Computed values

## amorphous In-Zn oxide (In:Zn = 1:1), O atom (neighbours In at 2.04 Å (which has 5 O), In at 2.12 Å (5 O), In at 2.27 Å (6 O); 3.03 Å from the defect) at an O vacancy (charge +2; the missing O was bonded to 4 In; nearest metals In at 2.6 Å, In at 2.7 Å, In at 2.7 Å, In at 2.8 Å and Zn at 3.4 Å)
r2SCAN meta-GGA results
remark: such values missed their lab check; a learned potential made the glass; includes a lasting rearrangement of the glass
C_Q (e²qQ/h) of ¹⁷O: 3.23 MHz
quadrupole asymmetry parameter η: 0.68

## alpha-quartz GeO2 (P3121), Al on Ge's site next to N on O's site, charge +1, spin 1/2, about C1 symmetry, nucleus: O with 2 Ge at 1.72 to 1.75 Å, 3.0 Å from the atom with the most spin
HSE06 hybrid DFT results
Np↑ − Np↓ in the atom's PAW sphere: 0.011 electrons

## the aqueous cleavage of the Si-N bond of SiF2-NH in the ring SiF2NH(SiH2NH) (a cluster model of silicon nitride) by OH⁻, 3 further explicit waters, etchant at 1 mol/L, associative path
ωB97M-V/SMD//B3LYP-D4 results
remark: this method missed its lab check
electronic energy of the pre-reaction complex with respect to the separated reactants: -24.9 kJ mol⁻¹
E_elec rel. to isolated reactants (TS1, Si-O formation/H transfer): -26.5 kJ mol⁻¹
relative electronic energy of the adduct intermediate (separated reactants set to zero): -131.1 kJ mol⁻¹
TS2 electronic energy referenced to the free reactants (Si-N bond-breaking step involving 2 H transfers): -115.3 kJ mol⁻¹
electronic energy of the exit-channel complex relative to the separated-reactant asymptote: -240.7 kJ mol⁻¹

## *AlH(CH₃)₂ decomposition to *AlH(CH₃) + *CH₃ over the Al-terminated (110) facet of Al₃Ti already covered by 10.0 Cl adatoms per nm², 1.4 nm² of surface per periodic cell
optB88-vdW//rev-vdW-DF2 results
remark: this method puts whole depositions too far uphill; the surface itself rearranges; an adsorbed state may be short-lived; the layer rearranges into a lower form than its reference; the layer has a lower arrangement that the search missed; may include a further rebuilding of the surface
reaction energy with each species adsorbed separately: 1.04 eV

## amorphous In-Ga oxide (In:Ga = 2:1), Ga atom (bonded to 4 O; 3.99 Å from the defect) at interstitial H (charge -1; as H on metal; nearest metals Ga at 1.7 Å, In at 1.9 Å, In at 2.9 Å, In at 3.2 Å and Ga at 3.6 Å)
r2SCAN meta-GGA results
remark: not checked against measurements; a learned potential made the glass; usually not the lowest form at this charge; without the cell's charged background, about 0.2 eV higher per unit of positive charge; with the core hole its sign may differ
initial-state Ga 1s binding energy relative to the average for gallium in the defect-free film: -0.10 eV
Ga 1s BE shift (initial state only, same atom, defective minus pristine): 0.01 eV

## amorphous In₂O₃ (a-In₂O₃), In atom (bonded to 5 O; 3.61 Å from the defect) at interstitial H (charge -1; as H on metal; nearest metals In at 1.9 Å, In at 2.0 Å, In at 2.8 Å, In at 3.3 Å and In at 3.6 Å)
r2SCAN meta-GGA results
remark: such values missed their lab check, which had only other elements; a learned potential made the glass; usually not the lowest form at this charge
quadrupole coupling constant C_Q of ¹¹⁵In: 257 MHz
quadrupole asymmetry parameter η: 0.36

## zinc-blende SiC, Sc-on-Si substitution (Sc_{Si}), total spin moment of 1 μB in the 0 charge state and 0 μB in the -1 charge state
r²SCAN + one-dimensional multiphonon theory with HSE06 coupling results
remark: other routes probably dominate; such values missed their lab check badly, and real capture can be far faster
σn (direct multiphonon, 300 K, q = 0): 8e-20 cm²

## sulfur replacing one silicon atom 4.6 Å beneath the C54-phase TiSi₂(131) surface terminated by silicon and titanium, lattice constants ordered a < b < c
r²SCAN+rVV10 on rescaled rev-vdW-DF2 geometries results
remark: the same calculation in rev-vdW-DF2 missed its lab check on pure metals
E_sub (S from H₂S(g) − H₂(g), Si to Si(s)): -0.25 eV